We ran r2SCAN with HSE06 band edges on As on the P site in LaSiP3 (P21/c) (4e site at (0.32, 0.71, 0.74), most favorable growth conditions for the defect) and found that its formation energy with Fermi level in mid gap is 0.00 eV.